Ge$_{2}$SbAlSe$_{5}$ [P3m1, trigonal], +0.8% (0001) biaxial strain
functional: vdW-DF-C09
computed energy band gap: 0.40 eV